Computed values

Fe3SnAl2 in P4/mmm; DFT-PBEsol (remark: without LO-TO splitting); highest optical phonon frequency at Γ: 336 cm⁻¹
CdInAlTe4 in I-4; DFT-r2SCAN (remark: without LO-TO splitting); highest optical phonon frequency at Γ: 312 cm⁻¹